Simulation summary

| Formula | System | Functional | Remark | Result |
|---|---|---|---|---|
| gas-phase reaction Zn(CH2Ph)Cl → ZnCl + CH2Ph | - | CCSD(T)//PBE0-D3(BJ) | the same calculation in ωB97M-V missed its lab check | bond dissociation enthalpy at 298 K 274.1 kJ/mol |
| ($\bar{1}$31) twin plane in monoclinic HfO$_{2}$ | - | r²SCAN | - | radius of the largest interstitial hole, to the nearest nucleus 2.29 Å |
| the gas-phase ion-pair formation e⁻ + Y(MeCp)3 → Y(MeCp)2⁺ + MeCp⁻ + e⁻ | - | PBE0-D3(BJ)//ωB97X-D3(BJ) | not checked against measurements | thermochemical threshold energy at 0 K 6.91 eV |
| gas-phase reaction [Bi(OMe)3]2 → 2 Bi(OMe)3 | - | a collision-limit estimate on PBE0-D3(BJ) | not checked against measurements; at the collision or kT/h limit | log10 of an upper bound on the high-pressure rate constant in s⁻¹ (400 °C) 13.1 |
| atomic hydrogen adsorbed as a layer on Si-terminated Mo$_{3}$Si(110) | 1.35 nm² cell | r2SCAN+rVV10//rev-vdW-DF2 | not checked against measurements; lies above a mixture of thinner and denser layers in rev-vdW-DF2 | mean formation energy per adsorbate (3.0 per nm², against H2(g)) -0.11 eV; mean formation energy per adsorbate (5.9 per nm², against H2(g)) -0.13 eV; mean formation energy per adsorbate (8.9 per nm², against H2(g)) -0.14 eV; mean formation energy per adsorbate (11.8 per nm², against H2(g)) -0.16 eV |
| GaMe3 adsorbed on bare In0.5Ga0.5As(110) | coverage 0.69 per nm², reacted: split into GaC2H6 (on As) and CH3 (on Ga), 1 Ga-C bond opened | rev-vdW-DF2//r2SCAN+rVV10 | the same calculation in r2SCAN+rVV10 missed its lab check; the alloy is an ordered stand-in; other products may be lower | reactive adsorption energy from the gas (negative if exothermic) -1.12 eV |
| amorphous In-Ga-Zn oxide (In:Ga:Zn = 5:1:6) | Zn atom (bonded to 4 O; 3.19 Å from the defect) (the higher in coupling of 2 such) at an O vacancy holding two H (charge 0; as two H on metals; the missing O was bonded to 2 In and 1 Ga; nearest metals Ga at 1.8 Å, In at 2.1 Å, Zn at 3.0 Å, In at 3.2 Å and Zn at 3.4 Å) | HSE06 on r2SCAN geometries | such values missed their lab check; a learned potential made the glass; includes a lasting rearrangement of the glass | quadrupole coupling C_Q of ⁶⁷Zn -18.4 MHz |
| Si | B$_{Si}$-Pt$_{Si}$ associate, charge 0, spin 1/2, about C3v symmetry, nucleus: Si with 3 Si at 2.37 to 2.39 Å and 1 Pt at 2.38 Å, 3.9 Å from the atom with the most spin, mean of 3 alike | HSE06 | - | net spin on the atom (in its Voronoi cell) 0.037 electrons; net s spin on the atom (in its PAW sphere) 0.002 electrons; net p spin on the atom (in its PAW sphere) 0.006 electrons; net d spin on the atom (in its PAW sphere) 0.004 electrons |
| AlN(10$\bar{1}$0) surface terminated by one NH$_{2}$ per top-layer Al and one H per top-layer N | reaction N-AlMe(OiPr)* + H → N-AlMe* + iPrOH (ligand's removal by a hydrogen atom; following N-H* + AlMe2(OiPr) → N-AlMe(OiPr)* + CH4; the grafted Al is bonded to one N and one NH2 of the surface), 0.93 nm² cell | HSE06-D3(BJ)//r2SCAN+rVV10 | not checked against measurements | adsorption energy before reaction (negative if bound) -0.14 eV; reaction energy (from the separated reactants to the separated products) 0.67 eV; reaction energy (from the separated reactants to the adsorbed products, before desorption) 0.49 eV; desorption energy of the gaseous product 0.18 eV |
| the gas-phase reaction TiCp(OMe)3 + H2 → TiCpH(OMe)2 + MeOH | - | ωB97M-V//PBE0-D3(BJ) | not checked against measurements | reaction enthalpy at 298 K 105.8 kJ/mol; Gibbs energy of reaction at 298 K and 1 bar 95 kJ/mol; Gibbs energy of reaction at 500 K and 1 bar 87 kJ/mol; Gibbs energy of reaction at 700 K and 1 bar 80 kJ/mol |
| gas-phase dissociative ionization e⁻ + MoMeCl → MoCl + CH3⁺ + 2 e⁻ | - | r2SCAN-D4//ωB97X-D3(BJ) | not checked against measurements | thermochemical threshold energy at 0 K 12.38 eV |
| vacancy at a Se site in free-standing monolayer puckered GeSe | - | r2SCAN+rVV10 | such values missed their lab check | transition level above valence band (+1/0) -0.09 eV; transition level below conduction band (+1/0) 1.70 eV; transition level relative to the vacuum level (+1/0) -5.08 eV; transition level above valence band (0/-1) 1.09 eV; transition level below conduction band (0/-1) 0.52 eV; transition level relative to the vacuum level (0/-1) -3.90 eV |
| bare GaAs(110) surface | reaction HfCl4 → HfCl3* + Cl* (dissociative adsorption), 1.35 nm² cell | r2SCAN+rVV10 | not checked against measurements | adsorption energy before reaction (negative if bound) -1.18 eV; reaction energy (from the separated reactants to the product) -0.79 eV |
| a 4-layer stack of MoS2 in AbA BcB CbC AcA stacking | sites lettered from the bottom, anions in capitals | optB86b-vdW | not checked against measurements | spacing between the facing atomic planes of layers 1 and 2 (from the bottom) 3.037 Å; spacing between the facing atomic planes of layers 2 and 3 (from the bottom) 3.057 Å; spacing between the facing atomic planes of layers 3 and 4 (from the bottom) 3.037 Å |
| H2O adsorbed on α-cristobalite SiO2(101) with 4.9 Si-H per nm² | coverage 0.61 per nm², intact | r2SCAN+rVV10 | - | net Bader charge on the adsorbate -0.01 e; vacuum level shift on adsorption -0.15 eV |
| Ir(111)-(2×2) with 0.25 ML of O in fcc sites | C atom (bonded to 3 H and C) of intact adsorbed acetic acid, coverage 0.98 per nm² | RPBE ΔSCF on r2SCAN+rVV10 geometries | at best metastable, as a reacted form is lower; the hole is probably overscreened in this small cell | core-level C 1s binding energy (from the Fermi level, calibrated to one measured line) 285.56 eV |
| GaN | Ge$_{Ga}$-V$_{Ga}$ associate, in the lowest form on its migration path | HSE06 | a rival form or path lies close; not checked against measurements | lowest principal value of the elastic dipole (positive if it expands the crystal) (charge -2, Fermi level at the valence band top) 1.2 eV; middle principal value of the elastic dipole (positive if it expands the crystal) (charge -2, Fermi level at the valence band top) 1.6 eV; highest principal value of the elastic dipole (positive if it expands the crystal) (charge -2, Fermi level at the valence band top) 4.9 eV |
| intermediate in the gas-phase protonolysis reaction TiBr$_{4}$ + N$_{2}$H$_{4}$ → Ti(NH$_{2}$NH)Br$_{3}$ + HBr | singlet, whose only reacting bonds are the old H-N and the new Ti-N | r2SCAN-D4//ωB97X-D3(BJ) | not checked against measurements | enthalpy at 298 K relative to the separated reactants -16.7 kJ/mol |
| nitrogen substituting for oxygen in amorphous indium gallium zinc oxide (In:Ga:Zn = 4:1:1) | - | HSE06 (relaxed in HSE06) | a learned potential made the glass; not checked against measurements, and a related check on crystals missed; only 7 of 14 sites gave a value; the sites that gave a value needn't be typical | standard deviation over sites of the reaction energy of filling the O vacancy (from ½N2, charge 0 when empty and -1 when filled, Fermi level at the conduction band minimum) 0.43 eV |
| B$_{2}$H$_{6}$ on the bare rhodium (111) surface | coverage 1.01 per nm², reacted: split into B2H5 (on Rh) and H (on Rh), 2 B-H bonds opened | vdW-DF2 | - | shortest bond from adsorbate B to surface Rh 2.22 Å |
| the reaction ScCp2Cl(g) + 4 Al(CH3)3(g) → Al3Sc(s) + AlCl(g) + 22/5 CpH(g) + 49/5 H2(g) | - | RPBE//rev-vdW-DF2 | this method missed its lab check, putting depositions too far uphill | electronic reaction energy 9.61 eV; reaction free energy with each gas at 1 bar (200 °C) 3.44 eV; reaction free energy with each gas at 1 bar (300 °C) 2.49 eV; reaction free energy with each gas at 1 bar (400 °C) 1.53 eV |
| SrTiO$_{3}$–CaTiO$_{3}$ perovskite superlattice with (110) orientation | 1 and 1 cation planes in turn, stress-free, space group P42mc, pseudocubic axes a ≤ b | LDA | the same calculation in r2SCAN+rVV10 missed its lab check; the cell is polar, so this may be a frozen ferroelectric's response; omits the quantum motion that keeps real SrTiO3 non-polar | soft-mode frequency along a 106 cm-1; soft-mode frequency along b 106 cm-1; soft-mode frequency along c 101 cm-1; soft-mode share of the ionic permittivity along a 0.41; soft-mode share of the ionic permittivity along b 0.41; soft-mode share of the ionic permittivity along c 0.36 |
| gaseous RuOF⁺ | cation of: fluorooxoruthenium | ωB97M-V//ωB97X-D3(BJ) | - | ground-state spin multiplicity 1 |
| a-In$_{2}$O$_{3}$ | O atom (neighbours In at 2.12 Å (which has 5 O), In at 2.15 Å (6 O), In at 2.19 Å (5 O), In at 2.20 Å (5 O)), defect-free, quenched sample 4 | LAK ΔSCF on r2SCAN geometries | not checked against measurements; a learned potential made the glass | core-level O 1s binding-energy shift (relative to its element's mean in the defect-free film) 0.51 eV |